Q: What does HSE06 with spin–orbit coupling give for valence-band holes in orthorhombic GaSbO4 (Cmmm)?
A: The thermopower S with 1e+18 carriers/cm³ at 900 K is 699 uV/K, the thermopower S with 1e+19 carriers/cm³ at 900 K is 502 uV/K, the thermopower S with 1e+20 carriers/cm³ at 900 K is 307 uV/K and the thermopower S with 1e+21 carriers/cm³ at 900 K is 142 uV/K.

Task: estimate the r2SCAN with spin–orbit coupling result for valence-band holes in ULMOF-2 (C14H8Li2O4) (remark: The holes are so heavy that they may hop rather than move in bands, which the calculation assumes).
Answer: thermopower S with 1e+18 carriers/cm³ at 900 K 774 uV/K, thermopower S with 1e+19 carriers/cm³ at 900 K 576 uV/K, thermopower S with 1e+20 carriers/cm³ at 900 K 377 uV/K and thermopower S with 1e+21 carriers/cm³ at 900 K 176 uV/K